compound  space group  case  theory  remark  result
Zr₃MoC₂N₂  P1  neutral carbon-site vacancy (next to 1 Mo and 5 Zr), 32 atoms/cell  HSE  -  density of states within about 0.4 eV of the Fermi level 0.276 states/eV per atom
Cu₆GaO₈  I4/mmm  substitutional cobalt on the copper site, 1 out of 12  GGA-PBEsol  -  density of states within about 0.4 eV of the Fermi level 0.473 states/eV per atom; largest spin moment on one atom 0.868 μB
PdAu2Ag5  Pbam  -  HSE  -  density of states within about 0.4 eV of the Fermi level 0.238 states/eV per atom
W₂TiMoTe₈  P6̄m2  neutral tellurium-site vacancy (site 4 of 4), 36 atoms/cell  rVV10  -  density of states within about 0.4 eV of the Fermi level 0.186 states/eV per atom
Zr₅TaGe₄  P4/m  neutral zirconium-site vacancy (6-fold site), 30 atoms/cell  mTASK  -  density of states within about 0.4 eV of the Fermi level 0.533 states/eV per atom
ZrCrNi4  F-43m  neutral Ni-on-Zr antisite, 24-atom cell  r²SCAN  not the ground state  density of states within about 0.4 eV of the Fermi level 0.925 states/eV per atom; spin polarisation near the Fermi level -23.07 %; net spin moment of the cell 22.82 μB; largest spin moment on one atom 3.526 μB
Y2NiZn7  P-4m2  neutral Ni-on-Zn antisite (site 1 of 5), 30-atom cell  optB86b-vdW  -  density of states within about 0.4 eV of the Fermi level 0.608 states/eV per atom
TiCu₃  Pm3̄m  -  r²SCAN  -  density of states within about 0.4 eV of the Fermi level 1.075 states/eV per atom; spin polarisation near the Fermi level 32.60 %; largest spin moment on one atom 0.975 μB
ZrWMo₂S₈  P6̄m2  -  OFR2  -  density of states within about 0.4 eV of the Fermi level 0.142 states/eV per atom
TiAl₇  C2/m  neutral aluminum-site vacancy (site 2 of 4), 32 atoms/cell  r²SCAN  -  density of states within about 0.4 eV of the Fermi level 0.476 states/eV per atom
Ag₂Zn₇  P3̄1m  -  LDA  -  density of states within about 0.4 eV of the Fermi level 0.282 states/eV per atom
Ir₃PtNi₄Si₈  Pm  neutral iridium-site vacancy (next to 4 Ir and 6 Si), 32 atoms/cell  HSE  -  density of states within about 0.4 eV of the Fermi level 0.203 states/eV per atom
hcp Ni  P63/mmc  Pt substituting for Ni, 1 in 36  rMS-RPBEl  -  density of states within about 0.4 eV of the Fermi level 1.307 states/eV per atom; spin polarisation near the Fermi level -71.77 %; net spin moment of the cell 23.82 μB; largest spin moment on one atom 0.751 μB
Mg₂PdAu₃Zn₁₀  Cm  -  HSE12s+SOC  -  density of states within about 0.4 eV of the Fermi level 0.248 states/eV per atom
Mg₄La₂PtAg  Amm2  neutral silver-site vacancy, 32 atoms/cell  GGA-PBEsol  -  density of states within about 0.4 eV of the Fermi level 0.648 states/eV per atom
Sc₄MoAl₃  I4/mmm  substitutional titanium on the scandium site, dopant: Ti, 25%  GGA-PBEsol  -  density of states within about 0.4 eV of the Fermi level 0.504 states/eV per atom
Mg₃NbCo₈  P3m1  -  GGA-PBEsol  -  density of states within about 0.4 eV of the Fermi level 1.170 states/eV per atom; spin polarisation near the Fermi level -38.52 %; largest spin moment on one atom 1.264 μB
Ti₄TaC₄  I4/m  -  HSE  -  density of states within about 0.4 eV of the Fermi level 0.289 states/eV per atom
PdAl₅  I4/mcm  substitutional gallium on the aluminum site (9-fold site), 1 out of 40  r²SCAN  -  density of states within about 0.4 eV of the Fermi level 0.248 states/eV per atom
Y2AuZn3Ga4  C222  Al substituting for Ga (site 1 of 3), 1 in 12  GGA-PBEsol  -  density of states within about 0.4 eV of the Fermi level 0.321 states/eV per atom
D024 ZrPd₃  -  -  v2-sregTM  -  density of states within about 0.4 eV of the Fermi level 0.201 states/eV per atom
Ti₃Fe₈Pt  P3m1  neutral titanium-site vacancy (next to 12 Fe, 1 Pt and 3 Ti), 36 atoms/cell  r²SCAN  doubtful  density of states within about 0.4 eV of the Fermi level 0.722 states/eV per atom; spin polarisation near the Fermi level -37.31 %; net spin moment of the cell 49.33 μB; largest spin moment on one atom 2.661 μB
Ag₂RhAu  Cmmm  -  HISS  -  density of states within about 0.4 eV of the Fermi level 0.253 states/eV per atom; spin polarisation near the Fermi level -22.28 %; largest spin moment on one atom 1.470 μB
MgNi3  P-4m2  neutral Mg-on-Ni antisite (16-fold site), 24-atom cell  MS-B86bl  -  density of states within about 0.4 eV of the Fermi level 0.923 states/eV per atom